Computed values

At the r2SCAN level, a (310) slab of BaPt12 in I4/mmm shows a surface energy σ of 1.40 J/m2.
According to r2SCAN, the (201) surface of HfZr2Ni2 in P4/mbm (no spin) has a surface energy σ of 1.82 J/m2.
At the r²SCAN+rVV10 level, a (110) slab of Cs7Ca2H11 in C2/m shows a surface energy σ of 0.24 J/m2.
According to r2SCAN, a (100) slab of Fe5Pd3 in C2/m has a surface energy σ of 1.91 J/m2.
According to r2SCAN, a (101) slab of AgInZrSe2S2 in Imma has a surface energy σ of 0.45 J/m2.
At the r2SCAN level, the (011) surface of Cu3MoAsSe3 in Pma2 (remark: may be polar) shows a surface energy σ of 0.64 J/m2.
At the r²SCAN+rVV10 level, the (130) surface of AsTe5 in Cmmm shows a surface energy σ of 0.27 J/m2.
According to r2SCAN, the (010) surface of NbWB in Cmcm has a surface energy σ of 3.35 J/m2.
According to r2SCAN, the (001) surface of Mg5RhPd5Pb in P4/mmm has a surface energy σ of 0.70 J/m2.
At the r2SCAN level, the (100) surface of InGa3N4 in Pmn21 shows a surface energy σ of 1.78 J/m2.
At the r2SCAN level, a (310) slab of Na3PbNb4O12 in Im-3 shows a surface energy σ of 1.17 J/m2.
According to r2SCAN, the (051) surface of Pt3InGa5 in Imm2 has a surface energy σ of 0.98 J/m2.